Formula & Symmetry & Case & Theory & Calculated band gap [eV] & measured \\
\hline
bismuth sulfide Bi₂S₃ & No. 159 & - & MN12-SX & 1.75 & Bi2S3 (Pnma): band gap = 1.3 eV (direct) \\
C₁₀H₄F₃NO₂S & No. 14 & - & LAK & 3.10 & - \\
NpAsTe & No. 129 & uniaxial strain ε = +1% along [001] & GGA-PBEsol & 0.00 & - \\
intermetallic KHg₄Bi₃ & No. 123 & -4.5% biaxial strain parallel to (001) & HSE12s & 0.00 & - \\
Tl2CaMn2Te4 & C2/m & - & HSE & 1.91 & - \\
barium lead ruthenium oxide BaPbRu₂O₆ & No. 156 & - & r²SCAN & 0.00 & - \\
magnesium titanium oxide Mg₆TiO₈ & No. 225 & +2% strain along [001], no Poisson relaxation & HSE & 5.52 & - \\
ordered Cd₀.₅Zn₀.₅Te & No. 33 & uniaxial strain ε = -2.4% along [001] & GGA-PBEsol & 1.02 & - \\
ordered Ta₀.₅Nb₀.₅Pd₃ & No. 187 & - & HSE & 0.00 & - \\
stannite Cu₂ZnSiTe₄ & - & -3% biaxial strain parallel to (110) & DFT-LDA & 0.00 & unstrained Cu2ZnSiTe4 (stannite, I-42m): band gap = 1.47 eV (300 K, direct) \\
intermetallic WTi₂Al₃ & No. 38 & uniaxial strain ε = +2.4% along [001] & SCAN+rVV10 & 0.00 & - \\
AgCuCdSiTe4 & I-4 & +1.6% biaxial strain in the (001) plane, other dimensions held & HSE & 1.05 & - \\